HSE predicts that GaAl2BAs4 in Imm2 has a calculated energy gap of 0.00 eV.

SCAN0 predicts that ordered AlP0.875As0.125 in Fmm2 has a calculated energy gap of 3.07 eV.

HSE gives InN in F-43m (+2.25% shear strain between [110] and [001]) a calculated energy gap of 0.49 eV. When unstrained InN (zincblende, F-43m) is measured, the band gap is 0.61 eV (direct).

SCAN+rVV10 predicts that Hg6STe5 in P3m1 has a calculated energy gap of 0.00 eV.

rev-vdW-DF2 predicts that Cd4Pd6SnPb in C2/m has a calculated energy gap of 0.00 eV.

GGA-PBEsol predicts that C4H4As8 in P21/c (at 12 gigapascals) (remark: doubtful: it relaxed to a cell whose proportions differ from the given one's by over 8%) has a calculated energy gap of 0.00 eV.

HSE predicts that Mg6MnO8 in Fm-3m (-1% uniaxial strain along [001]) has a calculated energy gap of 4.17 eV.

HSE06@PBE gives scheelite-type NaO4I in I41/a (+0.5% equibiaxial strain in (001)) a calculated energy gap of 3.93 eV.